DFT results

alpha-quartz SiO2 in P3221, No. 154, Li_i-S_O / DFT (r2SCAN) (remark: S_O–Li_i(+1) is lower with its parts further apart; the host may rearrange around S_O–Li_i(0)) / metastable E(+1/0) - E_VBM 5.87 eV